DFT results

compound	space group	method	calculated VBM–CBM gap [eV]
NaH	Fm-3m	PBE	3.8